First-principles data

According to LAK ΔSCF on r2SCAN geometries, an added Si atom (bonded to 5 O at 1.68 to 1.79 Å; 3.2 Å into the monoclinic HfO2(010) from the electrode's outer plane) at Si on Hf's site (3.2 Å into the monoclinic HfO2(010) from the electrode's outer plane) in a stack of monoclinic HfO2(010) sandwiched between Pt(111) electrodes (remark: atoms' shifts narrowly missed their lab check; one small model of the interface; atoms move off their sites; the oxide's binding energies are probably too high) has a Fermi-level-referenced Si 2p binding energy (calibrated with one measured line) of 102.54 eV.